monoclinic Sn2O3 [C2/m], -1% biaxial strain in the (001) plane
functional: rVV10
frequency of the lowest Γ-point optical mode (negative values denote imaginary frequencies): 63.81 cm-1